Simulation summary

HSE06 predicts that a neutral Te vacancy (site 1 of 3) in Y6InTe5 [C2/m] (36-atom cell) has a density of states within about 0.4 eV of the Fermi level of 0.373 states/eV per atom.

r2SCAN+rVV10 gives ordered Mg0.25Cd0.5Zn0.25O [C2/m, No. 12] a calculated smallest direct gap of 1.329 eV.

HSE06 predicts that a neutral vacancy on the selenium sublattice (V_Se) (site 4 of 4) in pseudo-hollandite TlCr5Se8 (supercell of 28 atoms) has a calculated widest gap near the Fermi level of 0.487 eV, a calculated gap between filled and empty levels of 0.487 eV, a net spin moment of the cell of 32 μB and a largest spin moment on one atom of 3.615 μB.

HSE06 gives antimony substituting for tellurium (Sb_Te) (4-fold site) in Ge1 Sc4 Te4 [C2/m, No. 12] (sublattice concentration 1/24) a substitution energy of 1.87 eV.

GAM gives TaW3MoN5 [P3m1] a density of states within about 0.4 eV of the Fermi level of 0.475 states/eV per atom.

r2SCAN predicts that a (100)-oriented intermetallic Rh3In surface [Pmmn, No. 59] (film thickness 4.5 Å) has a surface energy of 1.43 J/m².

PBEsol predicts that mercury substituting for zinc (Hg_Zn) (site 1 of 2) in ordered Mg0.5Zn0.5O [Pmma, No. 51] (sublattice concentration 1/8) has a substitution energy of 3.43 eV.

PBE0 gives carbon substituting for nitrogen (C_N) (site 2 of 4) in N4 Si2 Sn1 [Cc, No. 9] (sublattice concentration 1/16) a calculated widest gap near the Fermi level of 3.115 eV, a calculated gap between filled and empty levels of 3.115 eV, a net spin moment of the cell of 1 μB and a largest spin moment on one atom of 0.398 μB.

r2SCAN+rVV10 predicts that MnCo2Sn [Fm-3m] has a density of states within about 0.4 eV of the Fermi level of 0.539 states/eV per atom, a spin polarisation near the Fermi level of 2.60 % and a largest spin moment on one atom of 3.439 μB. Experiment gives MnCo2Sn (Fm-3m) an ordered moment of 3.6 μB (L2_1, for Mn).

r2SCAN predicts that the (001) surface of calcium indium oxide Ca4In2O [I41/amd, No. 141] (film thickness 13.7 Å) has a density of states within about 0.2 eV of the Fermi level of 0.681 states/eV per atom.

r2SCAN gives Cu2GaAlTe4 [I-4] a lattice constant a of 6.042 Å and a lattice constant c of 12.00 Å.

HSE06 gives Bi substituting for Cu in CuCr2Te4 [I41/amd] (1 in 4) a density of states within about 0.4 eV of the Fermi level of 0.229 states/eV per atom, a spin polarisation near the Fermi level of 19.89 %, a net spin moment of the cell of 22.84 μB and a largest spin moment on one atom of 3.408 μB.

r2SCAN predicts that Ca2 Ge3 O8 [C2/m, No. 12] (remark: doubtful) has a hole mass (harmonic mean over directions) of 2.479 m_e.

PET-MAD-S 1.6 (machine-learned potential) predicts that neutral zinc on the gallium site (Zn_Ga) in ordered Mg0.75Zn0.25Ga [P-1, No. 2] (32 atoms per supercell, pure elements as reference) has a formation energy of -0.09 eV.

PET-MAD-S 1.6 (machine-learned potential) gives Ag8 As6 Ba4 Bi1 Sn1 [I-42m, No. 121] a volume of 24.6 Å³ per atom.

HSE06 gives the (100) surface of lead tin selenide Pb4SnSe5 [Immm, No. 71] (film thickness 4.3 Å) an ionization potential of 5.06 eV.

HSE03 gives a (010)-oriented intermetallic AuAg4Al surface [Cmmm, No. 65] (film thickness 12.5 Å) a calculated band gap of 0.00 eV.

r2SCAN predicts that the (110) surface of Nb5Mo4Cu [P4/mmm] (9.1 Å film) has a mean distance to the nearest neighbour of 2.682 Å, a distance between the film's outermost nuclei of 6.758 Å and a shortest distance between two atoms of 2.630 Å.

HSE06 gives a neutral B interstitial in RuRh2Al3 [P4/mmm] (24-atom cell) a density of states within about 0.4 eV of the Fermi level of 0.158 states/eV per atom.

r2SCAN+SOC predicts that a (110)-oriented intermetallic TaMo10 surface [C2/m, No. 12] (film thickness 4.1 Å) has a density of states within about 0.2 eV of the Fermi level of 0.879 states/eV per atom.

HSE06 predicts that titanium substituting for niobium (Ti_Nb) in ordered Ta0.5Nb0.5W [F-43m, No. 216] (sublattice concentration 1/8) has a substitution energy of 0.23 eV.

HSE06 gives a neutral indium self-interstitial (In_i) in indium gallium phosphide InGa2P3 [C2, No. 5] (36 atoms per supercell, pure elements as reference) (remark: doubtful: it includes the strain energy of another functional's geometry) a formation energy of 4.59 eV.

r2SCAN gives a (100)-oriented intermetallic Y2Pd2Al surface [P4/mbm, No. 127] (film thickness 11.1 Å) a work function of 3.08 eV.

PET-MAD-S 1.6 (machine-learned potential) gives a neutral Sb vacancy (site 3 of 4) in SnGeSb4Te8 [Pm] (28-atom cell, from the pure elements) (remark: doubtful: it includes the strain energy of another functional's geometry) a formation energy of 0.69 eV.